Calculated properties

At the PBEsol level, iron palladium (FePd) (I4₁/amd) shows a volume per atom of 13.2 Å^3/atom.